First-principles data

K₃BiAs₆Se₁₂ [No. 147], neutral K interstitial, pure-element reservoirs, 44-atom supercell by DFT (LDA) (remark: doubtful: it includes the strain energy of another functional's geometry) -> formation energy -1.03 eV
ScTlIn₂Cl₆ [No. 146], Tl-site Zn, 1 in every 4 substituted by AM05+U -> net spin moment of the cell 1 μB, largest spin moment on one atom 0.217 μB
Sc₃SiSe [No. 11], (100) facet, 14.9 Å thick film by DFT (LDA) -> density of states within about 0.2 eV of the Fermi level 1.153 states/eV per atom
Y₃Co₃In [No. 63], In-site Cd, 1 in every 6 substituted by DFT-r2SCAN -> lattice constant a 4.312 Å, lattice constant b 10.09 Å, lattice constant c 13.05 Å, mean distance from the doped site to its 4 nearest neighbours 2.746 Å, change in volume per atom -0.251 %
Sc₅In₂AlN₈ [No. 21], neutral vacancy on the Sc sublattice (site 1 of 4), pure-element reservoirs, 48-atom supercell by DFT-PBEsol (remark: doubtful) -> formation energy 8.51 eV
Hf₆CuTe₂ [No. 189] by r2SCAN+D3(BJ)-ATM -> density of states within about 0.2 eV of the Fermi level 0.415 states/eV per atom
CaZnGe [No. 187] by MACE-MPA-0 (machine-learned potential) (remark: without LO-TO splitting) -> highest zone-center phonon 210 cm⁻¹
Mn4ZnGaC2 [P-6m2], neutral C vacancy, 32-atom cell by r2SCAN+rVV10 -> density of states within about 0.4 eV of the Fermi level 0.401 states/eV per atom, spin polarisation near the Fermi level -30.07 %, net spin moment of the cell 41.7 μB, largest spin moment on one atom 3.009 μB
Pt₇Cu [No. 225], Pt-site Rh (next to 12 Pt), 1 in every 28 substituted by r2SCAN+rVV10 -> substitution energy -0.08 eV
CoNiZnGe [No. 216], (110) facet, 8.1 Å thick film by BEEF-vdW (remark: doubtful: it includes the strain energy of another functional's geometry) -> surface energy 1.05 J/m²
NiMoAlB₂ [No. 12] by DFT-r2SCAN -> computed band gap 0.00 eV
Y4BiAsTe2 [P2/m] by vdW-DF-cx -> density of states within about 0.4 eV of the Fermi level 0.399 states/eV per atom